Y3VO6 (R-3) | r²SCAN+U | m_e* (∥ ab): 34 m0 | effective electron mass in the c direction: 32 m0